First-principles data

| Crystal | Symmetry | Case | Theory | Remark | Cell spin magnetic moment [μB] | Largest local magnetic moment (spin contribution) [μB] |
|---|---|---|---|---|---|---|
| gamma-Mg$_2$SiO$_4$ | - | cadmium on the silicon site (CdSi), 12.5% Cd-doped | r2SCAN+rVV10 | - | 2 | 0.292 |
| Cs2ZrO3 | Cmcm | neutral Cs vacancy, 36-atom cell | PBEsol | - | 0.999 | 0.073 |
| LaYO3 | P-6m2 | neutral O vacancy, 30-atom cell | r2SCAN | doubtful: the moment doesn't fit the electron count, so bands are partly filled on this k-mesh | 0.877 | 0.040 |
| TiMnCoSn | F-43m | Fe substituting for Mn, 1 in 8 | r2SCAN | doubtful: the moment doesn't fit the electron count, so bands are partly filled on this k-mesh | 30.8 | 3.615 |
| Ba$_2$FeNbO$_6$ | Fm$\bar{3}$m | tantalum on the niobium site (TaNb), substituted fraction x = 1/4 | r2SCAN | not the ground state | 20 | 4.123 |
| cubic inverse perovskite Ca$_3$GeO | - | chlorine on the oxygen site (ClO), substituted fraction x = 1/8 | PBEsol | doubtful | 0.117 | 0.002 |
| Sr$_2$SnO$_4$ | P4$_2$/ncm | sodium on the tin site (NaSn), substituted fraction x = 1/4 | r2SCAN+D3(BJ)-ATM | - | 3 | 0.768 |
| Ba$_2$NCl | R$\bar{3}$m | tellurium on the chlorine site (TeCl), substituted fraction x = 1/7 | r2SCAN | - | 1 | 0.160 |